First-principles data

[rigid-ion Morse (force field)] SnGeSi2O8 (P3): highest phonon frequency at q = 0 for the cell used in the calculation = 1070 cm⁻¹
[DFT (PBEsol)] SnRbCsClI5 (Imm2, orthorhombic): formation energy from the elements = -1.19 eV per atom
[PBE0@PBE] Li3Cl2I (I4/mmm, tetragonal), (110)-oriented surface, 8.2 Å film: calculated minimum direct energy gap = 6.633 eV
[r²SCAN+D3(BJ)-ATM] Ti3F6Br5Cl (C2, monoclinic) (remark: doubtful: the cell and its end members may not have kept one structure): E_mix (ref. TiF2Cl2 and TiF2Br2, both Cmmm) = 0.228 meV per atom
[SevenNet-l3i5 (machine-learned potential)] NbHfC2 (P-6m2, hexagonal): polycrystalline shear modulus in the Voigt-Reuss-Hill approximation = 138.6 GPa, Young's modulus (Voigt–Reuss–Hill average) = 358.7 GPa, C11 = 452.0 GPa, C12 = 202.0 GPa, C13 = 194.4 GPa, C33 = 525.7 GPa
[HSE06@PBE] BeZn2S2Se (P3m1): calculated minimum direct energy gap = 3.158 eV
[DFT (PBEsol)] cadmium(II) oxide, (001)-oriented film, about 12 Å thick, with Sr for the outermost Cd: ionization energy = 2.88 eV
[hybrid DFT (HSE06)] Al6As5P (P31m, trigonal): calculated band gap = 2.47 eV